At the HSE level, the C-C pair (C_N–C_N) in wurtzite AlN (charge -1, spin 1/2, about Cs symmetry, nucleus: Al with 3 N at 1.90 to 1.91 Å and 1 C at 1.91 Å, 3.63 Å from the atom with the most spin, mean of 2 alike) (remark: the isotropic part lacks core polarization) shows a ²⁷Al isotropic hyperfine coupling constant of -16.4 MHz and a ²⁷Al anisotropic hyperfine constant b (A∥ = a + 2b) of 0.66 MHz.